DFT results

scandium(III) selenide (Sc2Se3) [R-3, rhombohedral] | r²SCAN-L | formation enthalpy -1.9 eV per atom
MgBeGe2P4 [I-4, tetragonal] | optPBE-vdW | formation enthalpy -0.3 eV per atom